Relaxed structures from a DFT study of interstitial P in Al2SbAs (P-4m2)

They can include metastable forms and reference structures, such as a clean host or a free molecule. Learned potentials proposed many of the starting structures, and made any amorphous part.

A periodic cell (Al24As12PSb12, charge -3), relaxed in r2SCAN+rVV10:
49
Lattice="-4.1789 -8.3578 -5.9181 4.1789 -8.3578 5.9181 -8.3578 4.1789 5.9181" pbc="T T T"
Al -4.161 -6.403 -4.202
P -4.136 -8.366 -2.974
As -6.437 -6.141 -2.968
Al -6.099 -8.396 -1.728
Al -2.218 -8.328 -1.68
Al -2.016 -12.601 -1.586
Al -6.364 -4.176 -1.562
Al -2.039 -4.057 -1.551
Sb -8.243 -8.386 -0.102
Sb -4.183 -12.464 -0.035
Sb -0.095 -8.344 -0.02
Sb -4.212 -4.239 -0.027
Sb 0.021 -12.643 0.067
Sb -8.439 -4.171 0.061
Sb -4.178 -8.341 0.214
Al -0.046 -10.475 1.54
Al -0.013 -6.223 1.538
Al -8.281 -6.353 1.575
Al -4.226 -2.16 1.564
Al -8.357 -2.028 1.617
Al -4.155 -10.425 1.679
Al -4.144 -6.255 1.703
Al 0.041 -1.956 1.7
As 2.019 -10.424 2.915
As -2.216 -2.27 2.921
As -6.272 -10.455 2.958
As -2.059 -10.466 3.003
As -10.257 -6.425 2.982
As -2.027 -6.276 2.986
As -6.243 -6.24 3.005
As -6.277 -2.088 2.965
As -10.321 -1.868 3.015
Al -6.305 -12.57 4.243
Al 2.084 -8.335 4.193
Al -6.278 -8.364 4.327
Al -2.036 -8.362 4.307
Al -2.132 -4.215 4.332
Al -6.25 -0.005 4.336
Al -6.324 -4.158 4.357
Sb 0.049 -8.367 5.911
Sb -4.145 -8.349 5.875
Sb -4.214 -4.199 5.944
Sb -8.316 0.112 5.97
Al -4.233 -6.289 7.522
Al -0.053 -6.211 7.453
Al -4.176 -2.071 7.491
As -2.114 -6.314 8.827
As -6.295 -2.075 8.815
Sb -4.211 -4.176 11.628

A periodic cell (Al24As12PSb12, charge -1), relaxed in r2SCAN+rVV10 with forces of up to 0.12 eV/Å left:
49
Lattice="-4.1789 -8.3578 -5.9181 4.1789 -8.3578 5.9181 -8.3578 4.1789 5.9181" pbc="T T T"
Sb -4.185 -8.333 -5.858
As -6.419 -6.277 -2.979
P -2.938 -6.586 -2.222
Al -2.112 -4.237 -1.717
Al -2.097 -12.559 -1.593
Al -6.259 -8.344 -1.603
Al -6.272 -4.205 -1.608
Al -2.173 -8.628 -1.511
Sb -0.041 -12.579 0.041
Sb -8.336 -8.369 0.016
Sb -8.325 -4.204 0.022
Sb -4.166 -4.137 -0.018
Sb -4.246 -8.46 0.109
Al -7.927 -2.043 1.444
Al 0.017 -6.259 1.524
Al 0.006 -2.135 1.542
Al 0.007 -10.447 1.587
Al -8.304 -6.29 1.618
Al -4.16 -6.261 1.551
Al -4.078 -2.071 1.578
Al -0.05 -14.664 1.74
Al -4.244 -10.514 1.679
As -10.055 -1.234 2.09
As -2.097 -10.458 2.947
As -10.441 -6.379 2.905
As -2.048 -6.22 2.883
As 2.075 -6.249 2.941
As -6.31 -10.484 3.037
As 2.053 -10.357 3.008
As -6.225 -6.299 2.983
As -6.07 -2.095 3.014
As -2.025 -2.087 2.961
Al -1.99 -8.31 4.199
Al 2.111 -8.284 4.325
Al -6.235 -4.21 4.326
Al -2.087 -4.174 4.311
Al -6.251 0.007 4.34
Al -6.29 -12.549 4.396
Al -6.259 -8.39 4.393
Sb -4.018 -8.28 5.794
Sb -8.394 -0.027 5.835
Sb 0.015 -8.332 5.91
Sb -8.364 -4.2 5.875
Sb -4.166 -4.197 5.942
Sb -0.018 -4.188 5.926
Al -4.238 -6.292 7.542
Al -0.121 -6.267 7.521
Al -4.181 -2.099 7.528
As -2.158 -6.266 8.916

A periodic cell (Al24As12PSb12, charge +3), relaxed in r2SCAN+rVV10 with forces of up to 0.19 eV/Å left:
49
Lattice="-4.1789 -8.3578 -5.9181 4.1789 -8.3578 5.9181 -8.3578 4.1789 5.9181" pbc="T T T"
Sb -4.254 -8.322 -5.836
As -2.107 -10.439 -2.895
As -6.351 -6.267 -2.811
Al -2.136 -12.541 -1.56
Al -2.111 -8.318 -1.602
Al -2.112 -4.186 -1.62
Al -6.253 -4.127 -1.554
Al -6.261 -8.392 -1.509
Sb 0.001 -12.52 0.045
Sb -0.022 -8.316 -0.001
Sb -4.173 -4.195 0.027
Sb -0.043 -4.168 0.01
Sb -4.176 -12.533 0.098
Sb -8.313 -8.374 0.117
Sb -4.166 -8.349 0.054
Sb -8.374 -4.19 0.066
Al 0.02 -10.378 1.622
Al -4.149 -6.263 1.623
Al -0.062 -6.246 1.617
Al -4.12 -2.118 1.634
Al -4.122 -10.433 1.657
Al -8.394 -6.296 1.708
Al -0.002 -2.122 1.665
Al -0.121 -14.586 1.778
Al -8.245 -2.103 1.81
P -10.448 -2.073 2.939
As -2.048 -10.449 2.989
As 2.071 -10.43 2.998
As -2.106 -6.259 3.028
As -6.242 -6.16 2.963
As 2.016 -6.243 2.997
As -2.07 -2.093 3.027
As -6.267 -10.479 3.091
As -6.158 -2.114 3.079
Al -6.32 -12.743 4.307
Al -2.014 -8.371 4.311
Al 2.022 -8.317 4.314
Al -6.241 -8.189 4.294
Al -6.215 -4.168 4.446
Al -2.059 -4.174 4.381
Al -6.238 -0.055 4.448
As -6.234 -10.462 5.92
Sb -4.11 -8.4 5.978
Sb 0.007 -8.373 5.994
Sb -4.112 -4.188 6.025
Al -4.216 -6.274 7.595
Al -0.003 -6.279 7.562
Al -4.245 -2.103 7.624
As -2.099 -6.412 8.899

A periodic cell (Al24As12PSb12, charge -2, atomic moments summing to 0.4 μB), relaxed in r2SCAN+rVV10:
49
Lattice="-4.1789 -8.3578 -5.9181 4.1789 -8.3578 5.9181 -8.3578 4.1789 5.9181" pbc="T T T"
Al -4.173 -6.322 -4.135
P -4.127 -8.376 -2.98
As -6.459 -6.129 -2.973
Al -6.182 -8.393 -1.796
Al -2.129 -8.331 -1.739
Al -1.999 -12.614 -1.574
Al -6.387 -4.144 -1.581
Al -2.031 -4.045 -1.532
Sb -8.249 -8.39 -0.095
Sb -4.228 -4.208 -0.061
Sb -0.058 -8.365 -0.027
Sb 0.034 -12.629 0.079
Sb -4.171 -8.347 0.066
Sb -8.422 -4.165 0.082
Sb 0.048 -4.097 0.068
Al 0.015 -6.258 1.548
Al -0.033 -10.466 1.565
Al -4.181 -10.434 1.599
Al -8.258 -6.358 1.568
Al -4.143 -6.256 1.608
Al -4.253 -2.154 1.555
Al -8.347 -2.018 1.621
Al 0.043 -2.043 1.758
As -2.047 -6.297 2.939
As -2.236 -2.275 2.906
As -6.264 -10.454 2.959
As -2.098 -10.443 2.964
As 2.036 -10.398 2.956
As -10.235 -6.441 2.98
As -6.21 -6.27 2.977
As -6.279 -2.089 2.978
As -10.315 -1.857 3.025
Al -6.295 -12.546 4.311
Al -6.272 -8.367 4.334
Al -2.064 -8.358 4.296
Al 2.077 -8.33 4.289
Al -6.293 -4.18 4.339
Al -2.152 -4.24 4.304
Al -6.253 0 4.345
Sb -0.014 -4.128 5.842
Sb 0.001 -8.351 5.93
Sb -4.152 -8.337 5.891
Sb -4.203 -4.202 5.944
Al -4.234 -6.276 7.536
Al -0.092 -6.19 7.46
Al -4.164 -2.077 7.491
As -6.262 -2.101 8.846
As -2.135 -6.281 8.87
Sb -4.203 -4.183 11.768

A periodic cell (Al24As12PSb12, atomic moments summing to 0.5 μB), relaxed in r2SCAN+rVV10 with forces of up to 0.19 eV/Å left:
49
Lattice="-4.1789 -8.3578 -5.9181 4.1789 -8.3578 5.9181 -8.3578 4.1789 5.9181" pbc="T T T"
Sb -4.21 -8.36 -5.862
As -6.513 -6.29 -2.929
P -2.932 -6.629 -2.429
Al -2.098 -4.024 -1.66
Al -2.06 -12.584 -1.561
Al -6.286 -8.378 -1.593
Al -6.308 -4.197 -1.602
Al -2.169 -8.626 -1.532
Sb -8.347 -8.37 0.027
Sb -8.357 -4.186 0.046
Sb -4.175 -4.198 -0.039
Sb 0.023 -12.602 0.074
Sb -4.241 -8.458 0.081
Al -7.86 -2.043 1.447
Al 0.012 -6.267 1.53
Al -0.022 -10.435 1.571
Al -8.297 -6.29 1.621
Al -4.147 -6.297 1.564
Al -4.039 -2.109 1.561
Al 0.042 -2.141 1.577
Al -0.256 -14.692 1.709
Al -4.239 -10.52 1.655
As -9.911 -1.153 2.267
As -2.108 -10.467 2.942
As -10.41 -6.396 2.932
As -2.044 -6.238 2.893
As -6.305 -10.48 3.014
As 2.031 -10.273 2.966
As -6.216 -6.307 2.977
As -6.019 -2.1 3.017
As -2.005 -2.107 2.959
Al -1.995 -8.33 4.2
Al 2.082 -8.249 4.334
Al -6.224 -4.216 4.318
Al -2.067 -4.187 4.311
Al -6.244 0.007 4.332
Al -6.305 -12.528 4.391
Al -6.24 -8.399 4.366
Sb -4.03 -8.287 5.803
Sb -0.005 -8.355 5.919
Sb -8.366 -4.187 5.851
Sb -4.152 -4.192 5.928
Sb 0 -4.208 5.927
Sb -8.37 -0.016 5.858
Al -4.244 -6.272 7.529
Al -0.173 -6.282 7.516
Al -4.183 -2.104 7.521
As -2.19 -6.257 8.928
As -6.277 -2.062 8.852

A periodic cell (Al24As12PSb12, charge +2, atomic moments summing to 0.5 μB), relaxed in r2SCAN+rVV10:
49
Lattice="-4.1789 -8.3578 -5.9181 4.1789 -8.3578 5.9181 -8.3578 4.1789 5.9181" pbc="T T T"
Sb -4.212 -8.303 -5.807
Al -4.177 -6.232 -4.063
As -2.08 -10.42 -2.833
As -6.329 -6.251 -2.834
P -2.09 -6.255 -2.773
Al -2.068 -12.574 -1.567
Al -6.284 -4.122 -1.555
Al -6.277 -8.367 -1.528
Al -2.081 -8.306 -1.5
Al -2.109 -4.205 -1.496
Sb -4.145 -12.566 0.032
Sb -4.185 -8.335 0.047
Sb -8.361 -8.337 0.06
Sb 0.024 -8.348 0.067
Sb -8.408 -4.172 0.057
Sb -4.221 -4.173 0.066
Sb -0.014 -4.151 0.086
Al -4.135 -10.454 1.564
Al -4.174 -6.264 1.637
Al 0.063 -10.418 1.677
Al -8.414 -6.282 1.687
Al -0.019 -6.26 1.654
Al -4.162 -2.091 1.656
Al 0.033 -2.087 1.712
Al -8.371 -2.105 1.842
As -6.266 -10.461 2.875
As -2.073 -10.459 2.956
As -2.104 -6.272 3.012
As 2.091 -6.271 2.981
As -6.276 -6.197 2.959
As -2.081 -2.079 3.02
As 2.109 -10.47 3.062
As -6.224 -2.092 3.062
Al -6.323 -12.599 4.234
Al -6.244 -8.31 4.222
Al -2.039 -8.388 4.305
Al 2.061 -8.326 4.343
Al -6.247 -4.177 4.397
Al -2.058 -4.181 4.354
Al -6.287 -0.011 4.405
As -6.253 -10.461 5.953
Sb -8.308 -8.364 5.986
Sb -4.139 -8.43 5.962
Sb -0.002 -8.364 5.983
Sb -4.136 -4.227 5.962
Al -4.222 -2.108 7.499
Al -4.223 -6.294 7.571
Al -0.002 -6.268 7.56
As -2.114 -6.35 8.884

A periodic cell (Al24As12PSb12, charge +2, atomic moments summing to 0.5 μB), relaxed in r2SCAN+rVV10 with forces of up to 0.10 eV/Å left:
49
Lattice="-4.1789 -8.3578 -5.9181 4.1789 -8.3578 5.9181 -8.3578 4.1789 5.9181" pbc="T T T"
As -2.062 -10.454 -2.89
As -6.349 -6.248 -2.901
As -2.089 -6.254 -2.807
Al -2.047 -12.592 -1.615
Al -6.279 -8.364 -1.594
Al -6.298 -4.12 -1.622
Al -2.07 -8.388 -1.515
Al -2.109 -4.126 -1.505
Sb -8.367 -8.338 -0.012
Sb -4.196 -8.34 -0.004
Sb -8.437 -4.161 -0.021
Sb -4.246 -4.166 0.02
Sb 0.001 -4.143 0.044
Sb -0.006 -16.645 0.055
Al -4.141 -10.458 1.51
Al 0.076 -10.431 1.623
Al -8.404 -6.279 1.616
Al -4.174 -6.264 1.582
Al -0.02 -6.261 1.6
Al -4.162 -2.084 1.605
Al -8.354 -2.105 1.725
Al 0.05 -2.078 1.663
Al -0.033 -14.587 1.765
As -6.276 -10.463 2.807
As -2.069 -10.459 2.887
As -6.276 -6.217 2.905
As 2.117 -10.44 3.009
As -2.103 -6.271 2.954
As -6.229 -2.086 2.989
As -2.072 -2.076 2.957
Al -6.335 -12.555 4.179
Al -2.037 -8.39 4.242
Al -6.242 -8.35 4.161
Al 2.072 -8.308 4.295
Al -6.248 -4.178 4.319
Al -2.049 -4.178 4.294
Al -6.294 -0.002 4.331
P -6.248 -10.468 5.909
Sb -8.27 -8.383 5.924
Sb -4.159 -8.44 5.883
Sb -0.002 -8.361 5.926
Sb -8.311 -4.179 5.94
Sb -4.138 -4.229 5.888
Sb 0.044 -4.208 5.89
Al -4.226 -2.111 7.429
Al -4.225 -6.299 7.503
Al -0.026 -6.266 7.504
As -2.13 -6.324 8.834
As -6.264 -2.093 8.838

A periodic cell (Al24As12PSb12, charge +2, atomic moments summing to 0.5 μB), relaxed in r2SCAN+rVV10 with forces of up to 0.13 eV/Å left:
49
Lattice="-4.1789 -8.3578 -5.9181 4.1789 -8.3578 5.9181 -8.3578 4.1789 5.9181" pbc="T T T"
As -6.242 -6.265 -2.907
Al -2.061 -8.346 -1.805
Al -2.157 -12.513 -1.654
Al -6.25 -8.413 -1.656
Al -2.068 -4.161 -1.573
Al -6.257 -4.212 -1.514
Sb -0.012 -16.682 0.006
Sb -0.08 -12.488 0.005
P -2.157 -10.162 0.004
Sb -8.303 -8.389 -0.022
Sb -0.001 -8.385 0.015
Sb -4.137 -8.318 0.025
Sb -8.377 -4.158 0.002
Sb -4.145 -4.169 0.034
Sb -4.217 -12.431 0.065
Al -8.309 -6.276 1.512
Al -0.044 -2.096 1.522
Al -0.033 -14.605 1.604
Al -0.047 -6.248 1.638
Al -8.346 -2.081 1.589
Al -4.202 -2.068 1.608
Al 0.011 -10.461 1.728
Al -4.103 -6.209 1.679
Al -4.236 -10.399 1.777
As -10.442 -6.298 2.809
As -6.259 -6.303 2.918
As -2.087 -2.113 2.926
As -10.449 -2.015 2.916
As -6.362 -10.434 3.034
As 2.124 -10.43 3.012
As 2.044 -6.278 2.967
As -6.283 -2.098 2.968
As -2.092 -10.427 3.096
As -2.067 -6.248 3.051
Al -6.25 -4.222 4.247
Al -6.287 -12.553 4.336
Al -6.312 -8.328 4.341
Al 2.065 -8.34 4.345
Al -2.143 -4.125 4.348
Al -6.226 -0.002 4.305
Al -2.108 -8.316 4.419
Sb -4.237 -8.343 5.948
Sb -8.311 -0.034 5.904
Sb -0.001 -8.308 5.972
Sb -4.236 -4.171 5.956
Al -4.172 -6.264 7.541
Al -4.226 -2.074 7.535
Al 0.031 -6.227 7.575
As -2.078 -6.261 8.887

A periodic cell (Al24As12PSb12, charge +1), relaxed in r2SCAN+rVV10 with forces of up to 0.16 eV/Å left:
49
Lattice="-4.1789 -8.3578 -5.9181 4.1789 -8.3578 5.9181 -8.3578 4.1789 5.9181" pbc="T T T"
As -6.217 -6.463 -3.38
As -2.137 -6.254 -2.991
As -2.163 -10.458 -2.936
Al -2.168 -4.154 -1.69
Al -2.108 -12.56 -1.638
Al -2.127 -8.351 -1.626
Al -6.279 -8.249 -1.631
P -6.313 -5.245 -0.132
Sb -4.196 -8.268 -0.024
Sb -8.377 -8.221 -0.009
Sb -0.112 -4.172 -0.008
Sb -4.075 -4.099 0.202
Sb -8.494 -4.043 0.191
Al 0.115 -14.688 1.359
Al -4.193 -10.41 1.486
Al 0.026 -10.447 1.49
Al 0.001 -6.28 1.569
Al -0.035 -2.076 1.577
Al -4.114 -6.279 1.697
Al -8.405 -6.217 1.701
Al -4.179 -1.961 1.715
Al -8.337 -1.92 1.708
As -2.085 -10.444 2.837
As -6.224 -10.407 2.906
As -2.023 -6.322 3.005
As -6.249 -6.24 3.01
As -6.265 -2.039 3.034
As -2.077 -2.043 2.999
Al -2.035 -12.714 3.711
Al -6.154 -12.552 4.152
Al 2.162 -8.357 4.228
Al -2.051 -8.428 4.313
Al -6.221 -8.344 4.305
Al -6.256 -4.159 4.348
Al -2.088 -4.177 4.281
Al -6.323 0.06 4.36
Sb -8.342 -8.357 5.825
Sb 0.067 -8.44 5.815
Sb -4.134 -8.317 5.899
Sb -8.385 -4.163 5.869
Sb -0.008 -4.161 5.863
Sb -4.151 -4.108 5.906
Al -0.041 -6.322 7.309
Al -4.144 -6.215 7.463
Al -4.142 -2.001 7.465
As -6.26 -6.263 8.79
As -2.027 -6.3 8.794
As -6.242 -2.078 8.813
Sb -4.046 -4.267 11.684

A periodic cell (Al24As12PSb12, atomic moments summing to 0.5 μB), relaxed in r2SCAN+rVV10 with forces of up to 0.19 eV/Å left:
49
Lattice="-4.1789 -8.3578 -5.9181 4.1789 -8.3578 5.9181 -8.3578 4.1789 5.9181" pbc="T T T"
Sb -4.156 -8.345 -5.885
As -6.228 -6.405 -2.988
As -2.131 -10.458 -2.879
Al -2.044 -4.186 -1.586
Al -2.117 -12.511 -1.512
Al -6.245 -8.394 -1.549
Al -2.064 -8.369 -1.534
Al -6.343 -4.494 -1.507
Sb -4.187 -4.161 -0.055
Sb -8.365 -8.358 0.018
Sb -4.204 -12.507 0.063
Sb 0.008 -12.519 0.063
Sb -4.163 -8.391 0.084
Sb -8.421 -4.27 0.107
Al 0.435 -10.371 1.486
Al -4.18 -2.061 1.54
Al 0.069 -14.627 1.63
Al -4.206 -6.225 1.585
Al -0.048 -6.229 1.616
Al -8.322 -2.094 1.573
Al 0 -2.075 1.617
Al -4.399 -10.485 1.722
Al -8.424 -6.326 1.684
As -1.634 -9.552 2.377
As -6.23 -2.032 2.913
As -2.103 -2.035 2.936
As -6.498 -10.432 2.99
As -6.288 -6.253 2.963
As 2 -6.232 3.02
As -2.136 -6.032 2.955
As -10.391 -2.098 2.992
P -2.998 -10.882 3.569
Al -6.192 -4.12 4.233
Al -6.274 -12.521 4.33
Al -6.3 -8.346 4.329
Al 2.127 -8.329 4.341
Al -2.068 -8.093 4.271
Al -2.092 -4.031 4.346
Al -6.247 0.031 4.315
Sb -8.228 -4.086 5.842
Sb -4.156 -8.357 5.874
Sb 0.002 -8.342 5.87
Sb -4.18 -4.15 5.927
Sb -8.325 0.024 5.934
Al -4.053 -6.266 7.482
Al 0.043 -6.287 7.504
Al -4.342 -2.077 7.525
As -6.042 -6.255 8.938
As -2.01 -6.251 8.879

A periodic cell (Al24As12PSb12, atomic moments summing to 0.5 μB), relaxed in r2SCAN+rVV10 with forces of up to 0.19 eV/Å left:
49
Lattice="-4.1789 -8.3578 -5.9181 4.1789 -8.3578 5.9181 -8.3578 4.1789 5.9181" pbc="T T T"
As -2.122 -10.397 -2.96
As -6.219 -6.233 -2.931
As -2.087 -6.224 -2.947
Al -2.045 -12.533 -1.664
Al -6.264 -8.326 -1.561
Al -2.105 -8.315 -1.588
Al -6.223 -4.146 -1.569
Al -2.069 -4.127 -1.6
Sb -4.081 -12.544 -0.047
Sb -8.362 -8.3 0.029
Sb -4.176 -8.295 0.048
Sb -0.028 -8.282 0.023
Sb -8.351 -4.112 -0.025
Sb -4.14 -4.131 0.021
Sb -0.007 -4.128 0.017
Sb -0.071 -12.375 0.115
Al -3.783 -10.43 1.505
Al 0.03 -14.559 1.58
Al -8.41 -6.177 1.584
Al -4.215 -6.193 1.634
Al -0.174 -6.199 1.611
Al -8.393 -2.03 1.579
Al -4.183 -2.044 1.613
Al -0.026 -2.015 1.578
Al 0.073 -10.309 1.685
As -5.848 -11.23 2.439
As 1.89 -6.252 2.93
As -6.321 -6.025 2.929
As -6.29 -2.057 2.936
As -2.184 -6.184 3.036
As -2.094 -2.031 2.979
As -1.93 -10.36 3.082
P -7.23 -9.868 3.585
Al -6.225 -12.752 4.29
Al 2.088 -8.304 4.316
Al -6.268 -0.062 4.347
Al -2.089 -8.26 4.387
Al -6.354 -7.924 4.416
Al -2.083 -4.082 4.382
Al -6.27 -4.045 4.375
Sb -8.324 -12.468 5.876
Sb -4.221 -8.293 5.9
Sb 0.028 -8.319 5.944
Sb -4.169 -4.069 5.991
Al -4.124 -6.224 7.516
Al 0.053 -6.24 7.536
Al -4.362 -1.963 7.602
As -2.047 -6.429 8.867
As -6.188 -6.217 8.895

A periodic cell (Al24As12PSb12, charge -1), relaxed in r2SCAN+rVV10 with forces of up to 0.13 eV/Å left:
49
Lattice="-4.1789 -8.3578 -5.9181 4.1789 -8.3578 5.9181 -8.3578 4.1789 5.9181" pbc="T T T"
As -2.238 -10.499 -3.022
As -2.147 -6.271 -2.968
As -6.326 -6.264 -2.912
Al -2.028 -8.426 -1.697
Al -2.13 -12.515 -1.568
Al -6.309 -4.177 -1.558
Al -2.137 -4.17 -1.615
Al -6.316 -8.326 -1.513
Sb -4.073 -8.431 -0.112
Sb -0.019 -12.565 0.01
Sb -0.073 -4.161 0.009
Sb -4.194 -4.147 0.014
Sb -0.045 -0.013 0.029
Sb -4.208 -12.512 0.053
Sb -0.11 -8.236 0.128
Sb -8.386 -4.202 0.054
Al -3.796 -6.3 1.45
Al -8.46 -2.035 1.537
Al -0.083 -14.632 1.614
Al -4.205 -10.416 1.644
Al -0.028 -10.437 1.571
Al -4.251 -2.07 1.629
Al -0.162 -2.089 1.623
Al -8.406 -6.242 1.719
Al 0.031 -6.176 1.691
As -5.911 -7.13 2.111
As -6.376 -1.973 2.919
As -6.271 -10.523 3.045
As -2.095 -10.438 2.992
As 2.056 -10.435 2.954
As -2.203 -2.056 3.019
As -1.98 -6.207 3.075
P -7.161 -5.933 3.715
Al -6.317 -8.29 4.231
Al 2.065 -8.352 4.329
Al -2.104 -8.347 4.35
Al -6.328 0.032 4.342
Al -6.296 -12.6 4.355
Al -2.134 -4.116 4.396
Al -6.392 -3.899 4.431
Sb -4.249 -8.295 5.866
Sb -0.016 -8.348 5.946
Sb -4.244 -4.132 5.935
Sb -4.262 0.038 5.964
Al -0.047 -6.257 7.541
Al -4.227 -6.244 7.501
Al -4.144 -2.066 7.556
As -2.145 -6.277 8.884
As -6.236 -2.075 8.917

A periodic cell (Al24As12PSb12, charge +2, atomic moments summing to 0.5 μB), relaxed in r2SCAN+rVV10 with forces of up to 0.11 eV/Å left:
49
Lattice="-4.1789 -8.3578 -5.9181 4.1789 -8.3578 5.9181 -8.3578 4.1789 5.9181" pbc="T T T"
As -6.255 -6.253 -3.157
As -2.164 -10.403 -2.949
Al -6.321 -8.319 -1.745
Al -2.117 -8.288 -1.652
Al -2.041 -4.194 -1.731
Al -2.094 -12.521 -1.648
Sb -4.177 -12.477 -0.058
Sb -4.245 -8.287 -0.059
P -6.279 -6.109 -0.057
Sb -4.161 -4.212 -0.068
Sb -0.055 -8.32 -0.029
Sb -8.365 -8.24 0.008
Sb -8.274 -4.153 -0.044
Al 0.052 -14.613 1.452
Al 0.02 -10.421 1.527
Al -0.027 -2.053 1.546
Al -4.2 -10.409 1.556
Al 0.026 -6.24 1.559
Al -4.217 -2.069 1.559
Al -8.268 -2.033 1.599
Al -4.161 -6.255 1.681
Al -8.384 -6.199 1.723
As -10.422 -2.091 2.847
As -2.078 -10.348 2.855
As -2.039 -6.22 2.948
As -2.122 -2.085 2.887
As -6.222 -10.427 2.966
As -6.233 -2.055 2.98
As -6.258 -6.234 3.064
Al -2.056 -12.485 4.094
Al -6.224 -12.573 4.226
Al 2.144 -8.335 4.238
Al -2.051 -8.312 4.277
Al -2.101 -4.131 4.282
Al -6.291 0.075 4.27
Al -6.236 -8.371 4.355
Al -6.276 -4.11 4.37
Sb 0.061 -8.372 5.843
Sb -8.366 -8.317 5.858
Sb -4.119 -8.337 5.893
Sb -4.162 -4.111 5.915
Sb -8.377 0.027 5.888
Al -0.026 -6.251 7.38
Al -4.188 -6.233 7.465
Al -4.118 -2.035 7.524
As -6.272 -6.251 8.82
As -2.072 -6.26 8.783
As -6.239 -2.054 8.822
Sb -4.118 -4.187 11.751

A periodic cell (Al24As12PSb12, charge +3), relaxed in r2SCAN+rVV10:
49
Lattice="-4.1789 -8.3578 -5.9181 4.1789 -8.3578 5.9181 -8.3578 4.1789 5.9181" pbc="T T T"
Sb -4.245 -8.329 -5.838
As -2.103 -10.426 -2.869
P -2.088 -6.26 -2.93
As -6.318 -6.275 -2.82
Al -2.1 -8.303 -1.565
Al -2.103 -4.214 -1.587
Al -2.13 -12.537 -1.548
Al -6.256 -8.39 -1.502
Al -6.247 -4.145 -1.55
Sb -0.012 -8.325 0.032
Sb -8.383 -4.186 0.044
Sb -4.174 -4.183 0.039
Sb -0.031 -4.167 0.034
Sb -4.171 -12.528 0.108
Sb 0.007 -12.525 0.051
Sb -8.325 -8.37 0.108
Sb -4.167 -8.347 0.071
Al 0.05 -10.386 1.647
Al -4.147 -6.251 1.627
Al -0.06 -6.246 1.637
Al -4.132 -2.112 1.649
Al -4.092 -10.429 1.668
Al -8.418 -6.287 1.691
Al 0.011 -2.122 1.685
Al -0.059 -14.599 1.792
Al -8.302 -2.11 1.791
As -6.26 -6.123 2.936
As -2.028 -10.457 3.002
As 2.095 -10.455 3.021
As -2.109 -6.253 3.037
As 2.012 -6.249 3.021
As -2.07 -2.087 3.031
As -6.28 -10.473 3.072
As -6.196 -2.107 3.051
Al -6.326 -12.79 4.291
Al -2.015 -8.367 4.315
Al 2.03 -8.335 4.325
Al -6.252 -8.131 4.278
Al -2.057 -4.167 4.39
Al -6.235 -4.144 4.436
Al -6.252 -0.064 4.436
As -6.267 -10.455 5.745
Sb -4.124 -8.408 5.955
Sb 0.008 -8.377 5.995
Sb -4.126 -4.184 6.016
Al -4.222 -6.281 7.576
Al 0.025 -6.283 7.56
Al -4.281 -2.1 7.614
As -2.095 -6.436 8.865

A periodic cell (Al24As12PSb12, charge +2, atomic moments summing to 0.5 μB), relaxed in r2SCAN+rVV10 with forces of up to 0.10 eV/Å left:
49
Lattice="-4.1789 -8.3578 -5.9181 4.1789 -8.3578 5.9181 -8.3578 4.1789 5.9181" pbc="T T T"
As -6.277 -6.256 -2.986
Al -6.202 -8.363 -1.68
Al -2.095 -8.302 -1.691
Al -6.233 -4.164 -1.646
Al -2.047 -4.215 -1.616
Al -2.122 -12.469 -1.541
Sb -8.32 -4.233 -0.053
Sb -0.012 -12.496 0.011
Sb -4.14 -8.36 -0.024
Sb -0.011 -8.323 0.032
Sb -12.491 -4.174 -0.003
Sb -4.145 -4.199 -0.048
Al -8.386 -6.321 1.536
Al -8.402 -2.117 1.487
Al -4.128 -2.092 1.486
Al -0.022 -14.612 1.572
Al -4.154 -10.436 1.581
Al -4.183 -6.263 1.554
Al 0.064 -2.085 1.576
Al 0.058 -10.454 1.654
Al -0.023 -6.22 1.722
As -6.268 -2.09 2.772
As -2.069 -10.419 2.937
As -6.294 -6.344 2.881
As -10.442 -2.065 2.892
As -2.063 -2.071 2.87
As -6.218 -10.45 2.97
As 2.113 -10.441 3.021
As -10.414 -6.261 2.954
As -2.156 -6.236 2.991
As 2.098 -6.238 3.068
Al -6.306 -4.2 4.099
Al -6.231 -0.02 4.193
Al -6.248 -12.547 4.296
Al -6.294 -8.369 4.315
Al -2.093 -8.347 4.304
Al -2.11 -4.098 4.255
Al 2.11 -8.358 4.375
Sb -4.185 -8.344 5.883
Sb -0.013 -8.328 5.896
Sb -4.239 -4.203 5.895
Sb -0.072 -4.165 5.919
P -6.254 -2.357 5.878
Sb -4.135 -0.105 5.856
Sb -8.276 -0.034 5.894
Al -4.223 -6.315 7.548
Al -0.003 -6.261 7.492
Al -4.155 -2.098 7.615
As -2.094 -6.245 8.829

A periodic cell (Al24As12PSb12, charge +1), relaxed in r2SCAN+rVV10 with forces of up to 0.12 eV/Å left:
49
Lattice="-4.1789 -8.3578 -5.9181 4.1789 -8.3578 5.9181 -8.3578 4.1789 5.9181" pbc="T T T"
As -6.305 -6.331 -2.96
Al -2.244 -8.411 -1.717
Al -2.235 -4.246 -1.726
Al -6.35 -8.421 -1.595
Al -6.316 -4.244 -1.607
Al -2.082 -12.511 -1.413
Sb -4.241 -8.441 -0.026
Sb -8.399 -4.255 -0.019
Sb -4.218 -4.248 -0.03
Sb 0.032 -12.487 0.101
Sb 0.05 -0.139 0.103
Al -4.178 -6.347 1.532
Al -8.38 -2.158 1.532
Al -0.051 -14.675 1.587
Al -4.24 -10.481 1.632
Al -8.365 -6.348 1.559
Al -4.198 -2.165 1.559
Al -0.022 -10.411 1.714
Al -0.006 -2.218 1.715
Al 0.154 -6.32 2.142
As -6.258 -6.373 2.895
As -10.476 -2.153 2.893
As -6.295 -2.163 2.863
As -6.327 -10.489 2.979
As -2.141 -10.482 2.991
As 2.079 -10.432 2.986
As -10.431 -6.39 2.973
As -2.129 -6.313 3.008
As -2.141 -2.166 2.977
As 2.246 -6.319 3.356
Al -6.3 -4.274 4.204
Al -6.292 -0.032 4.193
Al -6.3 -12.588 4.309
Al -6.302 -8.403 4.317
Al -2.125 -8.418 4.364
Al -2.166 -4.21 4.379
Al 2.114 -8.479 4.511
Sb -8.481 -4.319 5.731
Sb -8.468 0.093 5.7
Sb -4.226 -8.395 5.921
Sb -4.296 -4.216 5.929
Sb -4.28 -0.089 5.911
Sb -0.043 -8.402 5.96
Sb -0.069 -4.199 5.96
P -7.277 -2.106 6.01
Al -4.212 -6.305 7.5
Al -0.023 -6.295 7.514
Al -4.271 -2.142 7.563
As -2.113 -6.274 8.83
